[r²SCAN] Si3Ge (P-4m2) with Ga on 3.12% of the Ge sites (3.8×10²⁰ cm⁻³), ordered alloy, periodic array of neutral dopants, at the undoped r2SCAN lattice (remark: the same calculation in HSE06 missed its lab check): spin-orbit-induced change in the Drude effective mass of the dopant-free host with the same number of holes in rigid bands = 8 %
[r²SCAN] 4.5×10²⁰ cm⁻³ Al-doped SiC (polytype 3C, F-43m, Si-site dopant fraction 0.926%), periodic array of neutral dopants, at the undoped r2SCAN lattice (remark: the same calculation in HSE06 missed its lab check): spin-orbit-induced change in the Drude effective mass of the dopant-free host with the same number of holes in rigid bands = 2 %
[r²SCAN] β-Ga2O3 (space group C2/m) doped with 3.2×10²¹ cm⁻³ Ce (8.33% substitution on the Ga sublattice), periodic array of neutral dopants, site beside 6 O, at the undoped r2SCAN lattice (remark: the same calculation in HSE06 missed its lab check; dopant states pin the Fermi level, so the carrier count is an estimate): change in optical m* on switching on spin-orbit coupling for the pristine host in the rigid-band approximation (RBA) at the same n-type carrier density = 0.0 %
[r²SCAN on r²SCAN+rVV10 geometries] 2H-WSe2:Nb (P63/mmc, [Nb] = 6.7×10²⁰ cm⁻³, 4.17% of W sites), bulk layered crystal, periodic array of neutral dopants, at the undoped r2SCAN+rVV10 lattice (remark: the same calculation in HSE06 missed its lab check): spin-orbit-induced change in the Drude effective mass of the dopant-free host with the same number of holes in rigid bands = -11 %
[r²SCAN] 3C-SiC (F-43m) with Sb on 1.56% of the C sites (7.6×10²⁰ cm⁻³), periodic array of neutral dopants, at the undoped r2SCAN lattice (remark: the same calculation in HSE06 missed its lab check): change in optical m* on switching on spin-orbit coupling for the pristine host in the rigid-band approximation (RBA) at the same n-type carrier density = 0.0 %
[r²SCAN] B-doped SiGe (F-43m, 8.7×10²⁰ cm⁻³, 3.7% of Ge sites substituted), ordered alloy, periodic array of neutral dopants, at the undoped r2SCAN lattice (remark: the same calculation in HSE06 missed its lab check): spin-orbit-induced change in the Drude effective mass of the dopant-free host with the same number of holes in rigid bands = 8 %
[r²SCAN] Sn-doped InP (F-43m, 6.1×10²⁰ cm⁻³, 3.12% of In sites substituted), periodic array of neutral dopants, at the undoped r2SCAN+rVV10 lattice (remark: the same calculation in HSE06 missed its lab check): change in optical m* on switching on spin-orbit coupling for the pristine host in the rigid-band approximation (RBA) at the same n-type carrier density = 1 %
[r²SCAN] ZnO (P63mc) at a doping level of 1.2×10²¹ cm⁻³ (2.78% substitution of O by I), periodic array of neutral dopants, at the undoped r2SCAN lattice (remark: the same calculation in HSE06 missed its lab check): change in optical m* on switching on spin-orbit coupling for the pristine host in the rigid-band approximation (RBA) at the same n-type carrier density = 0.0 %
[r²SCAN] ZnO (P63mc) with F on 1.39% of the O sites (5.9×10²⁰ cm⁻³), periodic array of neutral dopants, at the undoped r2SCAN lattice (remark: the same calculation in HSE06 missed its lab check): change in optical m* on switching on spin-orbit coupling for the pristine host in the rigid-band approximation (RBA) at the same n-type carrier density = 0.0 %
[r²SCAN] Bi-doped SiGe (F-43m, 6.25% of Si sites substituted, 1.5×10²¹ cm⁻³), ordered alloy, periodic array of neutral dopants, at the undoped r2SCAN lattice (remark: the same calculation in HSE06 missed its lab check): change in optical m* on switching on spin-orbit coupling for the pristine host in the rigid-band approximation (RBA) at the same n-type carrier density = 0.0 %
[r²SCAN] Ia-3 In2O3 containing 1.9×10²¹ H atoms/cm³ in place of 4.17% of the O atoms, periodic array of neutral dopants, at the undoped r2SCAN lattice (remark: the same calculation in HSE06 missed its lab check): change in optical m* on switching on spin-orbit coupling for the pristine host in the rigid-band approximation (RBA) at the same n-type carrier density = 0.0 %
[r²SCAN] bulk Ge (Fd-3m) containing Al_Ge defects at a site fraction of 0.781% (3.4×10²⁰ cm⁻³), periodic array of neutral dopants, at the undoped r2SCAN lattice, conduction band edge taken at L (remark: the same calculation in HSE06 missed its lab check): spin-orbit-induced change in the Drude effective mass of the dopant-free host with the same number of holes in rigid bands = 18 %